First-principles data

At the DFT (r2SCAN) level, the (011) facet of CaGa₂Se₄ (Fddd) shows a surface energy of 0.39 J/m2.
At the DFT (r2SCAN) level, the (103) facet of PaSc₃Os₄ (P4/mmm) shows a surface energy of 2.24 J/m2.
At the DFT (r2SCAN) level, the (321) facet of Hf₂Ge (I4/mcm) shows a surface energy of 2.28 J/m2.
According to r2SCAN+rVV10, the (021) surface of RbScF4 (Pmmn) has a surface energy of 0.54 J/m2.
At the r2SCAN+rVV10 level, the (22-43) facet of C40 TaSi₂ (P6₄22) shows a surface energy of 2.50 J/m2.
According to DFT (PBEsol), the (0001) facet of Zr₂CS MAX phase (P6₃/mmc) has a surface energy of 1.83 J/m2.
According to DFT (r2SCAN), the (10-10) facet of wurtzite MgTe has a surface energy of 0.35 J/m2.
According to r2SCAN+rVV10, the (110) facet of Ni₂PdS₄ (Imma) has a surface energy of 0.88 J/m2.
According to DFT (r2SCAN), the (11-20) surface of HfRuGa (P-62m) has a surface energy of 1.99 J/m2.
According to DFT (r2SCAN), the (10-11) facet of ScFe₃Si₂ (P6/mmm) has a surface energy of 2.30 J/m2.
At the DFT (r2SCAN) level, the (110) facet of L12 ScAl₃ shows a surface energy of 1.56 J/m2.
According to DFT (r2SCAN), the (201) facet of Nb₃AuZn (P2₁3) has a surface energy of 2.11 J/m2.
According to r2SCAN+rVV10, the (102) facet of Ga₂PbTe (I-42d) has a surface energy of 0.51 J/m2.
According to DFT (PBEsol), the (001) facet of Ta₂NiAs (P2₁/m) (no spin) has a surface energy of 2.31 J/m2.
At the DFT (r2SCAN) level, the (221) surface of Y3InO6 (Cmc21) shows a surface energy of 1.17 J/m2.
At the DFT (r2SCAN) level, the (100) surface of TaNbCu2Al2 (Amm2) shows a surface energy of 2.17 J/m2.
According to DFT (r2SCAN), the (101) surface of CoNi4Be (P4/mmm) has a surface energy of 2.57 J/m2.
At the DFT (r2SCAN) level, the (20-1) facet of Cu₂Al₂SeS₃ (C2) shows a surface energy of 0.58 J/m2.
According to DFT (r2SCAN), the (010) facet of La₂NiRhO₆ (P2₁/c) (remark: may be polar) has a surface energy of 1.41 J/m2.
According to DFT (r2SCAN), the (11-20) facet of Ta₆Ga₅ (P6₃/mmc) has a surface energy of 2.20 J/m2.
According to DFT (PBEsol), the (104) surface of SrPd2As2 (I4/mmm) has a surface energy of 0.77 J/m2.
According to DFT (r2SCAN), the (01-12) surface of calcite-type TiBO3 (R-3c) has a surface energy of 1.08 J/m2.
According to DFT (r2SCAN), the (101) facet of TaNb₂B₂ (P4/mbm) has a surface energy of 3.50 J/m2.
According to DFT (r2SCAN), the (101) facet of CaBr₄ (P-1) has a surface energy of 0.15 J/m2.
According to r2SCAN+rVV10, the (010) surface of YInS3 (Cmc21) has a surface energy of 0.14 J/m2.
According to r2SCAN+rVV10, the (70-1) surface of Cu3Ga3Te4Se2 (C2) has a surface energy of 0.54 J/m2.
At the DFT (r2SCAN) level, the (10-1) facet of Ca₂AgTaO₆ (P2₁/m) shows a surface energy of 1.06 J/m2.
At the DFT (r2SCAN) level, the (20-1) facet of CsAg₃Te₃ (C2/m) (remark: perhaps lowered by a distortion) shows a surface energy of 0.21 J/m2.
According to DFT (r2SCAN), the (116) facet of tetragonal Zr₂Cu has a surface energy of 1.93 J/m2.
At the DFT (r2SCAN) level, the (100) facet of ZnInAlTe₄ (I-4) shows a surface energy of 0.41 J/m2.
According to DFT (r2SCAN), the (151) facet of Sc₂In₃Al (Cmmm) has a surface energy of 1.06 J/m2.
According to DFT (r2SCAN), the (013) facet of Ni₄Sn (Imma) has a surface energy of 1.77 J/m2.